First-principles data

In the lab, K2HgSnTe4 (I-42m) shows a = 8.58, c = 7.358 Å (tetragonal, single crystal). With DFT (r2SCAN), we obtain for K2HgSnTe4 (I-42m, no. 121) a density of 5.353 g/cm^3, an avg. NN distance r_NN of 3.020 angstrom, a lattice parameter along the a axis of 8.710 angstrom, a unit cell dimension c of 7.424 angstrom and a mean separation ⟨d⟩ between potassium and its 10 closest neighbors of 3.713 angstrom. Calculations on Sr2Bi2NiTe2O12 (R-3) with hybrid DFT (HSE06) yield a density of 7.460 g/cm^3, an avg. NN distance r_NN of 2.039 angstrom, a lattice parameter along the a axis of 5.586 angstrom, a unit cell dimension c of 27.16 angstrom and a mean separation ⟨d⟩ between strontium and its 12 closest neighbors of 2.850 angstrom. Experimentally, Sn3N4 (Fd-3m) has a density of 7.42 g/cm³ (γ, spinel) and a = 9.037 Å (γ, spinel). With DFT (r2SCAN), we obtain for spinel Sn3N4 (Fd-3m, no. 227) a density of 7.396 g/cm^3, an avg. NN distance r_NN of 2.123 angstrom, a lattice parameter along the a axis of 9.046 angstrom and a mean separation ⟨d⟩ between tin and its 4 closest neighbors of 2.155 angstrom. With DFT (r2SCAN), we obtain for Mg3Zn4Cd2Se9 (Cm, no. 8) a density of 4.663 g/cm^3, an avg. NN distance r_NN of 2.499 angstrom, a lattice parameter along the a axis of 7.180 angstrom, a lattice parameter b of 12.43 angstrom, a unit cell dimension c of 10.14 angstrom and a conventional unit-cell parameter β of 90.12 deg.